First-principles data

With r2SCAN+rVV10, we obtain for a (0 1 0)-oriented surface of Cs2PdSb2 [Cmcm] (outermost layer Cs, subsurface CsSb2) an outer atoms move out from slab middle (Cs) of 0.01 Å.